Simulation summary

r2SCAN+rVV10 run on CeTh3C4 (space group P4/mmm), (111) surface finished: electron work function = 2.74 eV
r2SCAN meta-GGA run on hexagonal LaPd5(11-22) surface (space group P6/mmm) finished: electron work function = 4.15 eV
DFT-LDA run on orthorhombic SrCa2Cu2ZnSi3(001) surface (space group Cmcm) finished: electron work function = 2.01 eV
r2SCAN meta-GGA run on Ti2CuZnGe2 (space group Pmn21), (120) surface finished: electron work function = 4.52 eV
DFT-LDA run on orthorhombic ScGe2(131) surface (space group Cmcm) finished: electron work function = 4.22 eV
r2SCAN meta-GGA run on hexagonal YHf2ZrN4(0001) surface (space group P63/mmc) finished: electron work function = 3.55 eV
r2SCAN meta-GGA run on AgAl4 (space group R-3m), (10-14) surface finished: electron work function = 4.15 eV
r2SCAN meta-GGA run on layered perovskite Sr2MoO4 (space group I4/mmm), (001) surface finished: electron work function = 1.68 eV
r2SCAN meta-GGA run on tetragonal ordered TiCuGe0.5Si0.5(001) surface (space group P4/nmm) finished: electron work function = 3.52 eV
r2SCAN meta-GGA run on tetragonal Zr2OsPd2Cd2(001) surface (space group I4/mmm) finished: electron work function = 3.68 eV
r2SCAN meta-GGA run on tetragonal ScZr2Al(111) surface (space group P4/mmm) finished: electron work function = 3.97 eV
r2SCAN+U+rVV10 run on rhombohedral LiCuO2(10-14) surface (space group R-3m) finished: electron work function = 5.57 eV
r2SCAN meta-GGA run on Ca3In2N3 (space group I4/mmm), (110) surface finished: electron work function = 3.50 eV
r2SCAN meta-GGA run on ThRu2Ga2 (space group Fddd), (111) surface finished: electron work function = 3.46 eV
r2SCAN meta-GGA run on hexagonal K3Pd8Hg(10-10) surface (space group P63/mmc) finished: electron work function = 2.95 eV
r2SCAN+rVV10 run on monoclinic AcCuAs2(101) surface (space group P21/m) finished: electron work function = 4.23 eV